RPBE on r²SCAN geometries gives the recoil ejection of F from the surface of Si(100)-(2×1):Cl surface (one Cl per dimer atom) after substitution of F for Cl at 3.4 sites/nm² (kick along the outward normal to the F atom, which has 1 F-Si bond to the surface and lies 0.42 Å below the highest atom, 1.18 nm² cell at 0 K) (remark: the same calculation in r2SCAN missed its lab check on differences between elements' cohesive energies) a neutral F removal energy at frozen geometry of 5.52 eV.